DFT results

PBEsol on HSE06 geometries run on hexagonal gallium nitride, Ca substitutional on Ga neighboring a Si substitutional on Ga, charge +1, spin 1/2, about C1 symmetry, nucleus: Ga with 4 N at 1.92 to 1.96 Å, 1.96 Å from the atom with the most spin (remark: the isotropic part lacks core polarization) finished: gallium-69 contact hyperfine constant = -57.1 MHz, dipolar hyperfine coupling T(⁶⁹Ga) (A∥ = A_iso + 2T) = 2.50 MHz